Simulation summary

r2SCAN+rVV10 gives the band of the symmetric C-H stretch of CH3 bonded to Si (one mode per cell) at the reacting site after the step SiH3CH3(g) → SiH2CH3* + H* (at neighbouring atoms of two dimers in one row (bare Si and bare Ge)) on bare Si(001)-2×1 (2.4 nm² cell) (remark: the product may have lower forms) a mean internuclear distance r of the bonds taking part in the stretch of 1.094 Å and a Cartesian force constant of the bonded pair projected onto the bond axis of 30.1 eV/Å².

RPBE//r2SCAN+rVV10 predicts that initially bare a-HfO2 after replacement of 5.0 O/nm² with Br (2 Br per O replaced) (1.20 nm² cell) (remark: a rebuilt layer, which a real surface needn't reach; one patch of a glass that a learned potential made) has a vacuum-level shift ΔE_vac from the unmodified surface, with the slab-interior potential as reference of 1.13 eV.

r2SCAN meta-GGA predicts that interstitial O in amorphous InGaZnO4 of low density (5.24 g/cm³) (Fermi level at the conduction band minimum, against ½O2) (remark: a learned potential made the glass; not checked against measurements, and a related check on crystals missed) has a site-to-site standard deviation of the formation energy in charge state 0 of 0.17 eV and a site-to-site standard deviation of the formation energy in charge state -2 of 0.40 eV.

DD-PBE0 on HSE06 geometries predicts that a carbon-for-oxygen substitution (C_O) in β-Ga2O3 (C2/m) (charge +3, spin 1/2, on the O site with 3 Ga at a mean 1.91 Å, about C1 symmetry, nucleus: Ga with 4 O at 1.79 to 1.94 Å, 2.67 Å from the atom with the most spin) (remark: this charge is never the stable one; the isotropic part lacks core polarization) has a ⁶⁹Ga isotropic hyperfine coupling of 75.6 MHz and a ⁶⁹Ga anisotropic hyperfine parameter b (A∥ = a + 2b) of 4.70 MHz.

ωB97M-V//ωB97X-D3(BJ) gives the gas-phase dissociative electron attachment e⁻ + InH2(tBu) → InH2 + tBu⁻ (remark: not checked against measurements) a thermochemical reaction threshold ΔE(0 K) of 2.35 eV.

rev-vdW-DF2//r2SCAN+rVV10 predicts that MoCl5 adsorbed on a full inhibitor layer of pivalic acid (bound by tBuCOOH → C5H9O2* + ½ H2; 3.9 per nm²) on bare TiN(100) surface (1.78 nm² cell) (remark: not checked against measurements; the adsorbed precursor is ionized, so this holds only at about one per cell; the reference layer relaxed to a lower form) has a non-dissociative adsorption energy (negative if bound) of -1.23 eV.

optB88-vdW//r2SCAN+rVV10 predicts that the reaction N-H* + Ru(C6H6)(chd) → N-Ru(C6H6)(chd·H)* (Ru(C6H6)(chd) = (benzene)(1,3-cyclohexadiene)ruthenium) on AlN(0001), with NH2 on three in four of the top Al atoms and NH3 on the rest (1.00 nm² cell) (remark: r2SCAN+rVV10 missed its lab check on barriers; a lower path may exist; the polar slab has an unscreened field) has an ETS − EIS, with the adsorbed state as initial state (IS) of 2.32 eV and a saddle-point energy relative to the isolated reactants of 1.57 eV.

transition-state theory on HSE06-D3(BJ)//r2SCAN+rVV10 gives bis(ethylcyclopentadienyl)ruthenium adsorbed on a full inhibitor layer of hexamethyldisilazane (bound by SiMe3(NHSiMe3) + H* → SiC3H9* + SiC3H11N; 0.7 per nm²) on methylated a-SiO2 slab modeling SiOCH, bearing 2.8 Si-CH3 groups and 1.4 OH groups per nm² (1.45 nm² cell, gas at 10 Pa) (remark: not checked against measurements; one patch of a glass that a learned potential made; the slab may have a lower form; with estimated vibrations) a log10 of the equilibrium fractional coverage by the intact molecule at 250 °C, ignoring reactions of -7.1.

r2SCAN+rVV10 gives polar orthorhombic (Pca21) Hf0.5Zr0.5O2 with Bi on 18.8% of the cation sites and compensating vacancies on 4.69% of the O sites (stress-free, one quasi-random Hf13Zr13Bi6O61 cell, uniform polarization reversal with the polar and spacer layers swapping roles) (remark: includes an atom's hop to another site) an average displacement of the anions with respect to the cations of 0.448 Å and a mean effective charge of an anion over its switching displacement of -1.96 e.

transition-state theory on HSE06-D3(BJ)//r2SCAN+rVV10 with a ωB97M-V cluster correction predicts that the reaction Si-H* + Si2Cl6 → Si-Si(SiCl3)Cl2* + HCl (ligand exchange on a hydrogen-ended surface; SiCl3 = trichlorosilyl) on 4H-SiC(0001), with one H on each top Si atom (0.98 nm² cell) (remark: not checked against measurements; on the hexagonally stacked one of this polytype's two terraces) has a base-10 logarithm of the forward reaction rate constant (s⁻¹) from the adsorbed complex at 300 °C of -19.7 and a base-10 logarithm of the forward reaction rate constant (s⁻¹) from the adsorbed complex at 400 °C of -14.8.

scalar-relativistic CCSD(T) predicts that a pair of neutral Zn and Au atoms in vacuum (lowest electronic state found, classical scattering by the repulsive part of the potential, by centre-of-mass energy) (remark: not checked against measurements) has a momentum-transfer cross section at 100 eV of 4.67 Å².

ωB97M-V//PBE0-D3(BJ) gives the gas-phase reaction Ga(SH)3 → Ga(SH)2 + SH (remark: not checked against measurements) a ΔH_diss(298 K) of the bond of 337.1 kJ mol⁻¹, a reaction free energy at 298 K and 1 bar of 290 kJ mol⁻¹, a reaction free energy at 500 K and 1 bar of 258 kJ mol⁻¹ and a reaction free energy at 700 K and 1 bar of 226 kJ mol⁻¹.